Ti₂SiN (space group P6₃/mmc) | DFT (r2SCAN) | theoretical density: 4.681 g/cm3 | mean nearest-neighbor separation: 2.226 Å | a-axis lattice constant: 2.971 Å | c-axis length: 12.79 Å | ⟨d_NN⟩ (Si site, 12-fold coordination): 2.807 Å
TaYN₂ (space group P6₃/mmc) | DFT (r2SCAN) | theoretical density: 10.26 g/cm3 | mean nearest-neighbor separation: 2.269 Å | a-axis lattice constant: 3.172 Å | c-axis length: 11.07 Å | ⟨d_NN⟩ (Y site, 6-fold coordination): 2.350 Å
CuHgCdMgO₄ (space group Cm) | DFT (r2SCAN) | theoretical density: 7.215 g/cm3 | mean nearest-neighbor separation: 2.023 Å | a-axis lattice constant: 11.51 Å | b-axis lattice constant: 3.628 Å | c-axis length: 5.581 Å | cell angle beta (conventional cell): 113.4 °
SnPtAgLi (space group F4̄3m) | DFT (PBEsol) | theoretical density: 10.89 g/cm3 | mean nearest-neighbor separation: 2.768 Å | a-axis lattice constant: 6.393 Å | ⟨d_NN⟩ (Ag site, 8-fold coordination): 2.768 Å
ThLi₂Cs₂O₄ (space group C2/m) | DFT (r2SCAN) | theoretical density: 6.070 g/cm3 | mean nearest-neighbor separation: 2.255 Å | a-axis lattice constant: 12.97 Å | b-axis lattice constant: 3.678 Å | c-axis length: 7.050 Å | cell angle beta (conventional cell): 110.5 °
CuBiO₂ (space group P6₃/mmc) | DFT (r2SCAN) | theoretical density: 7.348 g/cm3 | mean nearest-neighbor separation: 1.951 Å | a-axis lattice constant: 3.720 Å | c-axis length: 11.48 Å | ⟨d_NN⟩ (Bi site, 6-fold coordination): 2.399 Å
Cu₂As (space group Fm3̄m) | DFT (r2SCAN) | theoretical density: 7.400 g/cm3 | mean nearest-neighbor separation: 2.451 Å | a-axis lattice constant: 5.660 Å | ⟨d_NN⟩ (Cu site, 4-fold coordination): 2.451 Å
Ta4C (space group I41/amd) | DFT (r2SCAN) | theoretical density: 15.65 g/cm3 | mean nearest-neighbor separation: 2.201 Å | a-axis lattice constant: 7.167 Å | c-axis length: 6.079 Å | average distance from the Ta site to its first coordination shell: 2.201 Å